Computed values

Compound  Symmetry  Functional  Remark  Energy of formation [eV per atom]
TiFeSn  P6_3/mmc  r2SCAN meta-GGA  doubtful: it includes the strain energy of another functional's geometry  0.02
W3Nb3Pt2  Pmm2  r2SCAN meta-GGA  -  -0.21